Computed values

When the (11-20) surface of CaScBi2 in R-3m (12.7 Å film) is calculated with PBEsol, the work function Φ is 4.3 eV.
When a $\mathrm{Cu_{Ta}}$ center (site 1 of 2) in 6R-TaSe$_2$ in No. 160 (1 out of 8) is calculated with r²SCAN+D3(BJ), the substitution energy E$_{sub}$ is 2.8 eV.
We ran r2SCAN on a two-dimensional (2D) nanosheet of TiS$_2$ and found that its ionization potential is 6.1 eV.
We ran HSE06 on the Pu$_2$Ni$_2$In (100) surface in No. 127 (film thickness 3.5 Å) (remark: not the ground state; doubtful: it includes the strain energy of another functional's geometry) and found that its surface energy per unit area is 1.0 J/m^2.
When ScNiAl$_2$ in No. 63 is calculated with SevenNet-0 (machine-learned potential), the heat of formation is -0.7 eV per atom.
We ran SevenNet-0 (machine-learned potential) on Li3NbO4 in Pmn21 and found that its G$_{Hill}$ is 27.64 GPa, its Young's modulus E in the Hill approximation is 71.43 GPa, its Poisson's ratio (Hill) is 0.292, its longitudinal wave velocity of the polycrystalline aggregate is 5.502 km/s, its aggregate shear-wave velocity V$_S$ is 2.982 km/s and its elastic Debye temperature θ$_D$ is 434.3 K.
When the Ru$_4$FeGa$_5$ (110) surface in No. 123 (film thickness 8.4 Å) is calculated with N12, the magnetization M is 0.2 μB per atom.
When Hf$_4$NbMoC$_5$N in No. 1 is calculated with PBEsol, the heat of formation is -0.8 eV per atom.
We ran HSE06 on BeHgS$_2$ in No. 160 and found that its lattice parameter a is 3.759 angstrom, its lattice constant c is 19.22 angstrom, its density ρ is 5.798 g/cm³, its average distance from each atom to its closest neighbor is 2.202 angstrom and its minimum nearest-neighbour distance is 2.041 angstrom.
When Sc$_5$Al$_3$ in No. 12 is calculated with PBEsol (remark: doubtful: it relaxed to a cell whose proportions differ from the given one's by over 8%), the DOS within ~0.4 eV of E$_F$ is 1.039 states/eV per atom.
When a $\mathrm{Zr_{Pb}}$ center in tetragonal PbTiO$_3$ in No. 99 (1 out of 8) is calculated with r2SCAN, the calculated maximum bandgap in the neighbourhood of the Fermi energy is 2.682 eV and the calculated E$_{LUMO}$ − E$_{HOMO}$ is 0.000 eV.
We ran PBEsol on a $\mathrm{Zr_{V}}$ center in NaAgV$_2$O$_4$F$_4$ in No. 13 (1 out of 8) and found that its calculated maximum bandgap in the neighbourhood of the Fermi energy is 1.130 eV and its calculated E$_{LUMO}$ − E$_{HOMO}$ is 0.229 eV.
We ran PBEsol+DMFT on the Ir$_3$Co$_2$ (10$\bar{1}$1) surface in No. 166 (film thickness 4.6 Å) and found that its calculated electronic band gap is 0.0 eV.
We ran r²SCANh on W$_2$AlInO$_8$ in No. 164 (remark: doubtful: it includes the strain energy of another functional's geometry) and found that its ΔE$_{mix}$ vs. P$\bar{3}$m1 WInO$_4$ and P$\bar{3}$m1 WAlO$_4$ is 215.7 meV atom⁻¹.
When the Nb$_2$Co$_3$Zn$_2$ (10$\bar{1}$1) surface in No. 166 (film thickness 10.7 Å) is calculated with MACE-MPA-0 (machine-learned potential), the surface energy per unit area is 2.2 J/m^2.
When the (11-20) surface of TiVN in P3m1 (4.3 Å film) is calculated with optB88-vdW (remark: doubtful: it includes the strain energy of another functional's geometry), the surface energy per unit area is 3.0 J/m^2.